rock-salt LuS in Fm-3m, (110) surface, 5.6 Å film; PET-OMAD-S (machine-learned potential); surface formation energy: 0.81 J/m2
ordered Ta₀.₅Nb₀.₅P (010) in Pc, no. 7, t_film = 14.1 Å; PET-OMAD-S (machine-learned potential); surface formation energy: 2.43 J/m2